Computed values

With DFT-r2SCAN, we obtain for Mo substituting for Si at the coincidence interface of tetragonal MoSi2(110) with Ti(0001) (substituting for Si 0.6 Å from the interface plane, one antisite atom per 0.71 nm², matched at 4:9 surface cells, rotated by 0.1°, Ti strained by 2.8% and 2.5%) (remark: not checked against measurements; an idealized interface, with no sites tried inside the Ti; a lower, rearranged form isn't counted) a ΔE_seg from a substitutional site in bulk MoSi2 (negative = attractive) of -1.92 eV. With DFT-r2SCAN, we obtain for Al on Si sites at the (211) twin boundary in C11b MoSi2 (one Si atom replaced by solute per 0.85 nm² of GB, 2.5 Å from the boundary plane) (remark: not checked against measurements) a ΔE_seg from a substitutional site in bulk MoSi2 (negative = attractive) of -0.15 eV. Calculations on Mo substituting for Si at the coincidence interface of tetragonal MoSi2(110) with Si-terminated 3C-SiC(111) (one antisite atom per 0.71 nm², matched at 4:9 surface cells, rotated by 0.1°, SiC strained by -2% and -2.3%) with RPBE (remark: not checked against measurements; an idealized interface, with no sites tried inside the SiC) yield an E_seg,min (from a substitutional site in bulk MoSi2, negative if bound) of -3.31 eV. With RPBE, we obtain for substitutional Mo on Si sites at the MoSi2(110)/TiN(111) interface (tetragonal MoSi2, Ti-terminated TiN) (antisite coverage of 1 per 0.71 nm², lattice matching 4:9 (surface cells), θ = 0.1°, ε(TiN) = 0.9%, 0.6%) (remark: not checked against measurements; an idealized interface, with no sites tried inside the TiN) an E_seg,min (from a substitutional site in bulk MoSi2, negative if bound) of -2.15 eV. Calculations on S substituting for Mo at the coincidence interface of tetragonal MoSi2(110) with N-terminated wurtzite AlN(000-1) (solute occupying the most compressed Mo site, one per 0.71 nm², surface cells matched 4:9, rotated by 0.1°, AlN strained -2.8% and -3.1%) with DFT-r2SCAN (remark: not checked against measurements; an idealized interface, with no sites tried inside the AlN) yield a ΔE_seg from a substitutional site in bulk MoSi2 (negative = attractive) of -3.30 eV. Calculations on Si substituting for Mo at the coincidence interface of tetragonal MoSi2(110) with β-Si3N4(0001) (antisite coverage of 1 per 0.53 nm², lattice matching 3:1 (surface cells), θ = 29.9°, ε(Si3N4) = 3.1%, 2.8%) with DFT-r2SCAN (remark: not checked against measurements; an idealized interface, with no sites tried inside the Si3N4; the two sides sheared, so it depends on the coverage) yield an E_seg,min (from a substitutional site in bulk MoSi2, negative if bound) of -4.84 eV. With DFT-r2SCAN, we obtain for substitutional Cl on Si sites at the MoSi2(110)/TaN(0001) interface (tetragonal MoSi2, Ta-terminated WC-type TaN) (solute occupying the most compressed Si site, one per 0.71 nm², surface cells matched 4:9, rotated by 0.1°, TaN strained 2.8% and 2.5%) (remark: not checked against measurements; an idealized interface, with no sites tried inside the TaN) a ΔE_seg from a substitutional site in bulk MoSi2 (negative = attractive) of -0.04 eV. With RPBE, we obtain for S substituting for Si at the metastable form of the coincidence interface of tetragonal MoSi2(110) with O-terminated α-quartz SiO2(0001) (1 solute per 1.59 nm², 9:7 surface unit cell match, twist angle 19°, SiO2 strain 4.4% and 4%) (remark: not checked against measurements; an idealized interface, with no sites tried inside the SiO2; the partner has distorted; the clean interface may be only metastable) an E_seg,min (from a substitutional site in bulk MoSi2, negative if bound) of -2.47 eV. Calculations on Cl substituting for Mo at the coincidence interface of tetragonal MoSi2(110) with bcc Ta(110) (one solute per 1.06 nm² of interface, lattice-matched at 3:7 surface cells with a 24.7° twist, mismatch strain of 1.4% and -3.1% taken up by Ta) with DFT-r2SCAN (remark: not checked against measurements; an idealized interface, with no sites tried inside the Ta; a lower, rearranged form isn't counted) yield an E_seg,min (from a substitutional site in bulk MoSi2, negative if bound) of -2.94 eV. Calculations on S substituting for Si at the coincidence interface of tetragonal MoSi2(110) with two sheets of graphene (0.71 nm² per solute atom, 4:13 coincidence of surface unit cells, 13.9° in-plane rotation, strain in graphene of 2.1% and 1.8%) with rev-vdW-DF2 (remark: not checked against measurements; an idealized interface, with no sites tried inside the graphene; the solute relaxes over 1 Å off that site) yield an E_seg,min (from a substitutional site in bulk MoSi2, negative if bound) of -1.78 eV.